DFT results

Q: What does r2SCAN+rVV10 give for a (122)-oriented surface of (ClF4)(BF4) (Amm2) (remark: perhaps lowered by a distortion)?
A: The surface energy γ is 0.2 J/m².

Task: estimate the r2SCAN result for a (311)-oriented surface of PdAgAu (Cmmm).
Answer: surface energy γ 1.1 J/m²

Task: estimate the r2SCAN result for the (001) surface of AlN (Pmn21) (remark: may be polar).
Answer: surface energy γ 2.7 J/m²

Q: What does r2SCAN give for a (11-22)-oriented surface of aluminium orthoborate (P6322) (remark: perhaps lowered by a distortion)?
A: The surface energy γ is 1.0 J/m².

Task: estimate the r2SCAN result for a (101)-oriented surface of Ta2Nb6B (Cmcm).
Answer: surface energy γ 2.4 J/m²

Task: estimate the r2SCAN result for a (010)-oriented surface of Sn2SeS (Pmc21).
Answer: surface energy γ 0.2 J/m²

Q: What does r2SCAN give for the (110) surface of CsRbHf6O13 (Cm)?
A: The surface energy γ is 0.9 J/m².

Q: What does r2SCAN give for a (120)-oriented surface of copper(I) orthovanadate (Pmn21) (remark: perhaps lowered by a distortion)?
A: The surface energy γ is 0.4 J/m².

Task: estimate the r2SCAN result for a (20-1)-oriented surface of sodium carbodiimide (C2/m).
Answer: surface energy γ 0.4 J/m²

Task: estimate the r2SCAN result for a (001)-oriented surface of Ru2InGa4Al (Pnnm) (remark: may be polar).
Answer: surface energy γ 1.5 J/m²

Q: What does r2SCAN give for a (01-12)-oriented surface of NaTi2SbO6 (R3)?
A: The surface energy γ is 0.6 J/m².

Q: What does r2SCAN give for the (01-18) surface of SrHfZr2N4 (R3m)?
A: The surface energy γ is 1.2 J/m².

Q: What does r2SCAN+rVV10 give for a (20-23)-oriented surface of α-manganese monotelluride?
A: The surface energy γ is 0.6 J/m².

Q: What does r2SCAN give for a (0001)-oriented surface of Ti4Ag9C3 (P-3m1)?
A: The surface energy γ is 0.9 J/m².

Q: What does r2SCAN give for a (001)-oriented surface of NaBaAgSiTe4 (I-4)?
A: The surface energy γ is 0.3 J/m².

Task: estimate the r2SCAN result for a (112)-oriented surface of ScZrNi4B4C2 (P4/mmm) (non-spin-polarized).
Answer: surface energy γ 1.8 J/m²